non-crystalline In–Ga–Zn oxide with [In]:[Ga]:[Zn] = 1:3:6, O atom (bonded to 2 In and 1 Zn; to 2 In and 2 Zn without the defect; 1.97 Å from the defect) at an O vacancy (charge +2; the missing O was bonded to 3 In and 1 Zn; nearest metals Zn at 2.4 Å, In at 2.4 Å, In at 2.5 Å, In at 2.7 Å and In at 2.9 Å) | LAK on r²SCAN geometries (remark: such values missed their lab check; a learned potential made the glass; includes a lasting rearrangement of the glass) | quadrupole coupling C_Q of ¹⁷O 3.39 MHz
hydroxylated hexagonal La₂O₃(0001) (10.0 OH/nm²), Al atom (in AlCl2; bonded to 2 Cl, and to 2 O of the surface) of the adsorbed product of the step O-H* + AlCl3 → O-AlCl2* + HCl, adsorbate coverage of 0.83 per nm² | HSE06 ΔSCF on r²SCAN+rVV10 geometries (remark: its lab check passed, but had no case like this; one of several forms of this termination; the surface is metastable, as it has a lower form; its calibration, in a metal, may not carry over; the product may have lower forms; a little less sure, as it converged slowly) | core-level Al 2p3/2 binding energy (from the vacuum level of the adsorbate-free surface, calibrated to one measured line) 77.81 eV
CH3CH(CH3)OH adsorbed on Rh(111) precovered with 1.9 (Cp) per nm², 1.57 nm² cell | rev-vdW-DF2 | shortest bond from adsorbate O to surface Rh 2.38 Å | longest C-C bond length within the adsorbate 1.52 Å | C-O bond length within the adsorbate 1.46 Å
one gallium atom incorporated on the titanium sublattice of TiSi at 0.4 Å below the Si/Ti-terminated (210) face, axes b < c < a | r²SCAN+rVV10 on rescaled rev-vdW-DF2 geometries (remark: the same calculation in rev-vdW-DF2 missed its lab check on pure metals) | substitution energy (Ga taken from gaseous GaH3 minus 3/2 H2, Ti returned to solid Ti) 0.15 eV | segregation energy (from the like site 5.1 Å deep, negative if this site is favored) -2.11 eV
reaction Ru(C6H6)(tmm)* → Ru(tmm)* + C6H6* on Ru(0001) precovered with 7.5 CO per nm², 1.59 nm² cell, tmm: trimethylenemethane | RPBE//rev-vdW-DF2 (remark: DFT didn't follow the whole path; the reactant is unbound in this method, so this means little) | activation barrier from the adsorbed reactant 0.98 eV
hydroxylated m-HfO₂(-111) with terminal and bridging OH coverages of 2.3 and 2.3 nm⁻², N atom (bonded to 2 C and Si, and to Hf of the surface) of intact adsorbed SiH3(NMe2), adsorbate coverage of 0.76 per nm² | r²SCAN ΔSCF on r²SCAN+rVV10 geometries (remark: its lab check passed, but had no case like this) | core-level N 1s binding energy (from the vacuum level of the adsorbate-free surface, calibrated to one measured line) 403.27 eV
gas-phase dissociative electron attachment e⁻ + Ru(MeCp)(NH2) → Ru(MeCp)⁻ + NH2 | CCSD(T)//ωB97X-D3(BJ) (remark: not checked against measurements; some of this molecule's thresholds have a large triples correction; a ground state's spin is unsure) | thermochemical threshold energy at 0 K 3.53 eV
O vacancy with 2 N in place of 2 O beside it near the interface of amorphous Al2O3 on β-Ga2O3(-201), site 1.1 Å deep in the β-Ga₂O₃ layer from interface 1 | HSE06 (remark: one site in one model; involves a charge at which two N have bonded as N2 or its anion; the defect moves or rebonds away from this site; includes a wider rearrangement of the stack; this method missed its lab check) | transition level above valence band of β-Ga2O3 (+6/+4) 1.80 eV
non-crystalline In–Ga–Zn oxide with [In]:[Ga]:[Zn] = 1:2:1, In atom (bonded to 6 O; 3.38 Å from the defect) at an O vacancy (charge +2; the missing O was bonded to 1 In, 1 Ga and 1 Zn; nearest metals Ga at 1.9 Å, Zn at 2.1 Å, In at 3.0 Å, In at 3.1 Å and In at 3.4 Å) | r²SCAN (remark: not checked against measurements; a learned potential made the glass; the structure isn't a minimum in HSE06; includes a lasting rearrangement of the glass; without the cell's charged background, about 0.2 eV higher per unit of positive charge; with the core hole its sign may differ) | initial-state In 1s binding-energy shift (relative to its element's mean in the defect-free film) 0.61 eV | initial-state In 1s binding-energy shift (relative to the same atom without the defect) 0.44 eV
clean rutile SnO₂(110) surface, O atom (in CHO2; bonded to C, and to Sn of the surface; one of 2 alike) of reacted HCOOH (split into CHO2 (on Sn) and H (on O)), adsorbate coverage of 0.78 per nm² | r²SCAN+rVV10 (remark: other products may be lower) | bond length O-C 1.26 Å | bond length O-Sn (to the surface) 2.14 Å | height above the adsorbate-free surface's top heavy atom 0.6 Å
bare Mo(110), C atom (in CH3Al; bonded to 3 H and Al) of reacted AlMeCl2 (split into CH3Al (on Mo) and 2 × Cl (on Mo)), coverage 0.89 per nm² | PBEsol ΔSCF on r²SCAN+rVV10 geometries (remark: not checked against measurements; other products may be lower; a charge-transfer final state, so the main line may lie higher) | core-level C 1s binding-energy shift (relative to C bonded to 3 H and Al in gaseous AlMeCl2, after adding the adsorbate-free surface's work function) -2.26 eV
non-crystalline In–Ga–Zn oxide with [In]:[Ga]:[Zn] = 3:2:1, Zn atom (bonded to 4 O and 1 H; to 5 O without the defect; 1.89 Å from the defect) at an O vacancy holding one H (charge +1; as H on metal; the missing O was bonded to 1 Ga and 3 Zn; nearest metals Ga at 1.8 Å, Zn at 2.1 Å, Zn at 2.4 Å, Zn at 2.5 Å and In at 3.2 Å) | r²SCAN (remark: not checked against measurements; a learned potential made the glass; without the cell's charged background, about 0.2 eV higher per unit of positive charge; with the core hole its sign may differ) | initial-state Zn 1s binding-energy shift (relative to its element's mean in the defect-free film) 0.24 eV | initial-state Zn 1s binding-energy shift (relative to the same atom without the defect) 0.73 eV
alpha-Al₂O₃ (R-3c), substitutional C impurity at the O site, total magnetization (μB): 1 for q = +1, 2 for q = 0 | HSE06 + one-dimensional multiphonon theory (remark: one charge is never the lowest (negative U); a lower electronic state was found; the carrier changes its orbital on the way; one vibration describes it poorly; from an extrapolated curve; such values missed their lab check badly, and real capture can be far faster) | direct multiphonon capture cross-section at 300 K (electron capture at charge +1) 3.2e-14 cm² | direct multiphonon capture cross-section at 150 K (electron capture at charge +1) 6.7e-14 cm² | direct multiphonon capture cross-section at 450 K (electron capture at charge +1) 2e-14 cm² | direct multiphonon capture coefficient at 300 K (electron capture at charge +1) 6.1e-07 cm³/s | activation energy of the capture cross-section near 300 K (electron capture at charge +1) -0.03 eV
unmodified iridium (111), ordered monolayer of the amine C12H27N (R-NH2 → RNH2*, R = dodecyl), molecules packed at 3.93 per nm², 1 to a cell | r²SCAN+rVV10 on rev-vdW-DF2 geometries (remark: not checked against measurements; a thicker slab probably binds a little more strongly) | reaction energy per molecule (from the uncoated surface and the gas, negative if favourable) -2.31 eV
beta-Ga₂O₃, substitutional N impurity at the O site next to a Ga interstitial, net charge +1, electron spin 1/2, host O site with 3 bonds to Ga averaging 1.87 Å, symmetry close to Cs | DD-PBE0 on HSE06 geometries (remark: this charge is never the stable one) | net spin on all the Ga atoms 0.51 electrons | net spin on all the N atoms 0.00 electrons | net spin on all the O atoms 0.49 electrons
bare MgO(100), Ti atom (in Cl3Ti; bonded to 3 Cl, and to 2 O of the surface) of the adsorbed product of the step TiCl4 → TiCl3* + Cl*, coverage 0.71 per nm² | r²SCAN on r²SCAN+rVV10 geometries (remark: the product may have lower forms) | Bader charge of Ti (ground state) 2.06 e
SiC (P63mc), recoiling C atom, 4H polytype, on one of the polytype's inequivalent sites, bonded to 4 Si, 192-atom cell at 0 K, kicked along [0.01 0.04 -0.05 1], 69° from pointing at a bonded neighbour, on a line that passes 0.1 Å from the Si atom 3.1 Å ahead | r²SCAN molecular dynamics | farthest excursion of the struck atom (after a recoil of 11.9 eV) 1.53 Å | farthest excursion of the struck atom (after a recoil of 14.3 eV) 1.66 Å | farthest excursion of the struck atom (after a recoil of 17.2 eV) 1.78 Å | farthest excursion of the struck atom (after a recoil of 20.6 eV) 1.87 Å | farthest excursion of the struck atom (after a recoil of 24.8 eV) 1.95 Å | farthest excursion of the struck atom (after a recoil of 29.7 eV) 2.02 Å
amorphous Ga-Zn oxide (Ga:Zn = 1:5), Zn atom (bonded to 4 O; to 3 O without the defect; 2.45 Å from the defect) at interstitial H (charge -1; as a hydroxyl; nearest metals Zn at 2.3 Å, Zn at 2.4 Å, Zn at 2.5 Å, Ga at 2.5 Å and Zn at 2.7 Å) | LAK on r²SCAN geometries (remark: such values missed their lab check; a learned potential made the glass; metals trap two of the electrons, and in HSE06 such forms are almost never as stable as charge +1; includes a lasting rearrangement of the glass) | quadrupole coupling C_Q of ⁶⁷Zn 40.9 MHz
AlH(CH₃)₂* → Al(CH₃)₂* + H* on Al/Ir-terminated IrAl(110) with 2.9 preadsorbed CH₂CHCH₂ per nm², A = 1.02 nm² | rev-vdW-DF2 (remark: this method missed its lab check on clean surfaces' barriers; an earlier saddle may be higher) | activation barrier from the adsorbed reactant 1.23 eV | reverse activation barrier from the separately adsorbed products 1.30 eV | energy of the transition state relative to the gas-phase reactant -1.62 eV
magnesium- and germanium-codoped wurtzite GaN, with 16.7% and 16.7% of cation sites occupied, respectively, zero stress, single Ga₃₂Mg₈Ge₈N₄₈ SQS, homogeneous polarization switching via the nonpolar h-BN-like phase | r²SCAN+rVV10 | mean travel of the anions relative to the cations 1.267 Å | effective charge of an anion over its travel -2.99 e
P-substituted β-Ga₂O₃ (C2/m, P on Ga sites, P/(P+Ga) = 4.17 at.%, 1.6×10²¹ cm⁻³), ordered neutral dopants, site CN = 4 (O neighbors), undoped-host lattice (r2SCAN), site sym. m, w/o SOC | LAK on r²SCAN geometries (remark: not checked against measurements; another form is close in energy, and other methods may prefer it) | theoretical mean energy of the impurity band in the gap (above the valence band edge) 2.50 eV | theoretical bottom of the impurity band in the gap (above the valence band edge) 2.20 eV | theoretical top of the impurity band in the gap (above the valence band edge) 2.56 eV | filling of the impurity band in the gap 100 % | share on P of the impurity band in the gap 33 % | share on P's neighbors of the impurity band in the gap 45 %
otherwise H-passivated (110) surface of Ge, band of the Si-Si stretch of SiH3 bonded to Si (mixed with the Ge-Si stretch of SiH2 bonded to Ge and Si; one mode per cell) at the reacting site after the step Si2H6(g) → Si2H5* + H* (at two bonded surface atoms (bare Ge and bare Ge)), simulation cell of 1.4 nm² | r²SCAN+rVV10 (remark: not checked against measurements; the product may have lower forms) | infrared intensity (per cell, field normal to the surface) 1.2 km/mol
GaAs(110), with one OH on each top Ga and one H on each top As, those unreacted O-H bonds that were held in place (1 per cell) around the step O-H* + MoO2Cl2 → O-MoO2Cl* + HCl, 1.4 nm² cell | finite-field PBEsol (remark: not checked against measurements; the product may have lower forms; each bond is taken as a local mode) | summed infrared intensity of their stretches (after the step, field normal to the surface) 3 km/mol
reaction (MeCp)* → cyclo[C(CH3)CHCCHCH]* + H* on Al-terminated D023-ZrAl3(110) | r²SCAN+rVV10//rev-vdW-DF2 (remark: not checked against measurements) | reaction energy (each species adsorbed separately) 0.33 eV
(001)Si/HfO₂ structure, O atom (bonded to 2 Hf at 1.94 to 1.97 Å with an angle of 136°; 2.4 Å from the defect's centre; 7.0 Å into the amorphous HfO2 from the interface) at an O vacancy (charge 0; 5.3 Å into the amorphous HfO2 from the interface) in a stack | HSE06 ΔSCF (remark: atoms' shifts narrowly missed their lab check; one small model of the interface) | core-level O 1s binding-energy shift (relative to the same atom without the defect) -0.23 eV
heterobilayer with HfS₂ on top of polar CuGaP₂Se₆, √3×√3/1×1 supercell, twist angle 30°, polar layer strained to match, its polarization pointing toward HfS₂, which is on its Cu side | HSE06 on r²SCAN+rVV10 geometries (remark: not checked against measurements) | theoretical band gap 1.10 eV
gaseous GeH2(thf), name: dihydrido(tetrahydrofuran)germanium | G0W0@ωB97X-D3(BJ)//ωB97X-D3(BJ) (remark: not checked against measurements) | binding energy of occupied level 13 (counted from the highest, with levels of like energy grouped) 20.4 eV | binding energy of occupied level 14 (counted from the highest, with levels of like energy grouped) 20.8 eV | binding energy of occupied level 15 (counted from the highest, with levels of like energy grouped) 24.6 eV | binding energy of occupied level 16 (counted from the highest, with levels of like energy grouped) 25.6 eV | binding energy of occupied level 17 (counted from the highest, with levels of like energy grouped) 33.0 eV
aqueous acid attack by H₃O⁺ on cluster-modeled Ta₂O₅ (TaO(OH)₂-OTaO(OH)₂) with hydrolytic Ta-O bond rupture, explicit solvation by 3 extra waters, 1 molar etchant, hydrolytic mechanism | ωB97M-V/C-PCM//B3LYP-D4 (remark: this method missed its lab check; includes the metal's uptake of water; the metal may hold too few waters; forms with a further bridge, which can be much lower, were left out) | Gibbs energy of the reactant complex relative to the separated reactants (25 °C) -146.2 kJ/mol | Gibbs energy of the transition state relative to the separated reactants (Ta-O breaks, 25 °C) -66.7 kJ/mol | Gibbs energy of the product complex relative to the separated reactants (25 °C) -71.5 kJ/mol
polar orthorhombic (Pca21) HfO2 with Sc on 6.25% of the cation sites and compensating vacancies on 1.56% of the O sites, (111) film at +1% biaxial strain, one quasi-random Hf30Sc2O63 cell, uniform polarization reversal with the polar and spacer layers swapping roles | r²SCAN (remark: the same calculation in r2SCAN+rVV10 missed its lab check; another path to the same state is lower; real films switch at far lower fields) | intrinsic coercive field from the path's steepest slope (forward) 14.5 MV/cm | intrinsic coercive field from the path's steepest slope (backward) 14.1 MV/cm
Mo₂C (Pbcn), substitutional Ge impurity at the Mo site | r²SCAN (remark: not checked against measurements) | solution energy (against bulk Ge and bulk Mo) 2.97 eV
the reaction AlF3* → AlF2* + F* on Al-terminated Al3Ta(110) precovered with 8.6 C per nm², 1.4 nm² cell | RPBE//rev-vdW-DF2 (remark: the layer has a lower arrangement that the search missed; the surface itself rearranges; counts from the reactant's rearranged layer; the top may be too high, as its layer is in a higher form than the reactant's; may include a further rebuilding of the surface; any barrier to entering the layer is left out) | energy of the transition state relative to the gas-phase reactant -1.65 eV
aqueous oxidation of the SiF-Si back bond at a corner site of an H-capped Si10 cluster modelling silicon (111), by H₂O₂ with HCl, 3 extra waters included explicitly, relative to the preassociated etchant at 1 M, multistep oxidation path | LC-ωPBE-D3(BJ)/SMD//B3LYP-D4 (remark: this method missed its lab check; in ωB97M-V/SMD it lies below a neighboring minimum, so is no barrier from that side) | Gibbs energy of the first transition state relative to the separated reactants (Si-O forms and H transfer, 25 °C) 95.9 kJ/mol